Calculated properties

r2SCAN+rVV10 predicts that the cesium protactinium sulfide Cs2PaS3 in Cmcm has an effective mass of electrons of 28.00 m_e.

DFT-r2SCAN predicts that 193Ir Mössbauer spectroscopy of Sc-Ti-Ir compound ScTi5Ir6 in Immm has an average isomer shift relative to Ir metal of 1.26 mm/s.

r2SCAN+rVV10 predicts that aluminium monotelluride (AlTe) in P-6m2 has a mean Bader effective charge Q_B of Te of -1.34 e.

DFT-r2SCAN gives CdGaON in Pca21 a rigidity modulus of 53.2 GPa, a Young's modulus E of 143 GPa, a negative ratio of transverse to axial strain of 0.34, a density of 6.56 g/cc, a bulk modulus under hydrostatic loading of 148 GPa and a universal elastic anisotropy index of 0.18.

r2SCAN+rVV10 shifted to the HSE06 gap predicts that C15H18FeLiN in P-1 has a direct absorption onset at α = 1 μm⁻¹ of 4.72 eV, a calculated excess of the optical onset over the energy gap of 0.03 eV, a direct absorption onset at α = 10 μm⁻¹ of 6.15 eV, a direct optical absorption coefficient α at λ = 589 nm of 0.00 per μm and an ideal solar cell efficiency η (thickness L = 0.5 μm, direct absorption) of 0.0 %.

r2SCAN+U predicts that K4CuV5O15Cl in P4 has a magnitude of C_Q(Cu) of 114 MHz, a highest pure quadrupole resonance frequency of copper of 57.0 MHz, a principal EFG component V_zz at the Cl site of 4.64 ×10²¹ V/m², a η of the EFG at Cl of 0.00, a magnitude of C_Q(Cl) of 9.16 MHz and a highest pure quadrupole resonance frequency of chlorine of 4.58 MHz.

DFT-r2SCAN gives Mg3CuAl3Ge2 in P-62m (remark: metallic, and in good metals electrons carry most of the heat) an electronic thermal conductivity κ_e at 300 K estimated using the Wiedemann-Franz law of 34 W/m·K, a K/G of 1.67, a v_l of 5.97 km s⁻¹, a transverse acoustic velocity of 3.45 km s⁻¹, a mean sound velocity v_m of 3.83 km s⁻¹, a T_Debye of 441 K and a minimum lattice contribution to the thermal conductivity of 1.1 W/m·K.

DFT-r2SCAN gives Bi2Ge2InPt7 in I4/mmm a CIELAB lightness L* of 83, a colour parameter a* of -3, a CIELAB b* of 1 and a CIE 1976 a,b chroma of 3.